Computed values

formula & case & theory & remark & E − E(0.937 rock-salt SrO + 0.063 rock-salt MgO) [meV per formula unit] \\
\hline
Mg-doped rock-salt SrO (1 Mg replacing Sr in 16 formula units) & stress-free & HSE06 on r2SCAN+rVV10 geometries & not checked against measurements & 96.0 \\